Simulation summary

DFT-PBEsol run on monoclinic YScTa2N4O2 [Cm, No. 8] finished: average distance between Y and its 5 nearest neighbours = 2.341 Å, average distance between Sc and its 5 nearest neighbours = 2.195 Å